Simulation summary

LAK on r2SCAN geometries run on a-InGaZnO4 (low density, 5.24 g/cc), Zn atom (bonded to 4 O; 3.34 Å from the defect) at interstitial H (charge -1; as H on metal; nearest metals In at 1.8 Å, In at 1.9 Å, Zn at 2.8 Å, Zn at 3.0 Å and Zn at 3.3 Å) (remark: such values missed their lab check; a learned potential made the glass; usually not the lowest form at this charge; includes a lasting rearrangement of the glass; the sign means little, as η is near 1) finished: ⁶⁷Zn NQCC (C_Q) = -14.1 MHz